intermetallic CrFeCo4Al2 (R-3m, no. 166) by DFT-r2SCAN → magnetization M 1.0 μ_B/atom
L10 FeNi (P4/mmm, no. 123), +2.25% [001]/[110] shear strain by PBEsol+DMFT → max. long-lived d moment (PM state) 2.077 μ_B, largest instantaneous d-electron local moment 2.498 μ_B
MgSn3C (magnesium tin carbide) (Pm-3m, no. 221) by PET-MAD-S 1.6 (machine-learned potential) → E_form 0.8 eV/atom
ordered In0.5Ga0.5BAs2 (Cm, no. 8), 5 GPa by SCAN → V/N 18 Å3/atom
intermetallic Nb4Pd3 (P6/mmm, no. 191) by DFT (LDA) → V/N 16 Å3/atom
Ge2Pd7Si2 (P3m1, no. 156) by PET-MAD-S 1.6 (machine-learned potential) → E_form -0.4 eV/atom
SrPd4O8 (R-3m) by DFT-r2SCAN → E_form -0.8 eV/atom
Ta7Ir (Pm-3) by SevenNet-0 (machine-learned potential) → lowest optical phonon frequency at Γ (imaginary shown as negative) 85.52 cm^-1
manganese(II) selenide (P63/mmc, no. 194) by r2SCAN+SOC (remark: not the ground state) → average DOS within approximately ±0.2 eV of the Fermi level 0.498 states/eV per atom, largest local spin magnetic moment μ_spin 4.124 μ_B, maximum magnitude of the site-projected orbital moment 0.009 μ_B
intermetallic Y3Ru2In (P4/mmm, no. 123) by v2-sregTM → average DOS within approximately ±0.2 eV of the Fermi level 0.534 states/eV per atom
TaCo6Al5 (Cmmm) by DFT-r2SCAN → magnetization M 0.2 μ_B/atom
Ge5Se3Sn2Te4 (Cm, no. 8), (100) in-plane biaxial strain of +1% by DFT-r2SCAN → a 42.28 Å, unit-cell edge length b 4.185 Å, c-axis length 4.575 Å, density 5.529 g cm⁻³, mean NN distance 2.725 Å, shortest center-to-vertex distance in the Ge coordination polyhedron 2.586 Å
intermetallic ScNbMn4 (P4/mmm, no. 123) by PET-OMat-S (machine-learned potential) → G_Hill 68.81 GPa, Hill Young's modulus EH 179.9 GPa, c11 286.9 GPa, c12 104.4 GPa, c13 104.2 GPa, c33 212.4 GPa
intermetallic LuRhIn5 (P4/mmm, no. 123), keeping the ScRhIn5 lattice by MS1 → average DOS within approximately ±0.2 eV of the Fermi level 0.288 states/eV per atom
PSb2Sr3 (P-62m, no. 189), +2.4% [1-100]/[11-20] shear strain by DFT-PBEsol → calculated band gap 0.0 eV
MnNi3S4 (manganese nickel sulfide) (P-43m, no. 215) by DFT-HSE06 (remark: doubtful: it includes the strain energy of another functional's geometry) → E_form -0.2 eV/atom
nickel ditelluride (Cmcm, no. 63) by r2SCAN+rVV10 → average DOS within approximately ±0.2 eV of the Fermi level 0.501 states/eV per atom, E − E(R-3m) 14.87 meV atom⁻¹
intermetallic Nb2Ir3 (I4/mmm, no. 139) by DFT-PBEsol → E_form -0.3 eV/atom
intermetallic NiAuSn6 (R-3, no. 148) by DFT-r2SCAN → E_form 0.0 eV/atom
potassium aluminate (P63/mmc, no. 194) by DFT-r2SCAN → directional harmonic mean hole mass ⟨1/mh*⟩⁻¹ 2.164 m0
C3Si2 (C2/m, no. 12), uniaxial strain ε = +1% along [100] by GFN1-xTB (tight binding) → calculated band gap 1.4 eV
CoGeNi3Pd2Si5 (Pmm2, no. 25) by MACE-MPA-0 (machine-learned potential) → G_Hill 49.06 GPa, Hill Young's modulus EH 132.9 GPa, νH 0.354
C2H6Cl2STe (P21), on the lattice of C2H6Cl2SSe by mBEEF → calculated band gap 2.7 eV
ordered Hf0.5Zr0.5S1.75Se0.25 (P3m1, no. 156), uniaxial strain ε = +1% along [0001] by mTASK → conduction-band effective mass 0.71 m0
Ti3Ru4Sb (titanium ruthenium antimonide) (R-3m, no. 166) by DFT-PBEsol → V/N 15 Å3/atom
tetragonal LaVO4 (I41/amd) by ωB97X → calculated direct gap Eg,dir 9.582 eV
intermetallic WNi3 (P63/mmc, no. 194), (11-20) in-plane biaxial strain of +1.2% by MEAM (force field) → elastic strain energy 4.469 meV atom⁻¹, average of the two in-plane principal stresses (tension taken as positive) 5.236 GPa
ScB4N5 (Imm2) by mTASK → 50th-percentile optical transition energy 9.935 eV
K2CaSnSe4 (P2/m) by PET-MAD-S 1.6 (machine-learned potential) → bulk modulus B0 34 GPa
AgO2Rb5S (P4/mmm, no. 123) by MACE-MPA-0 (machine-learned potential) → V/N 33 Å3/atom
HISTi (R3m, no. 160) by r2SCAN+D3(BJ) → directional harmonic mean hole mass ⟨1/mh*⟩⁻¹ 1.506 m0, 50th-percentile optical transition energy 3.617 eV
Sr2LuBiO6 (strontium lutetium bismuth oxide) (C2/m, no. 12) by DFT-HSE06 → calculated direct gap Eg,dir 3.942 eV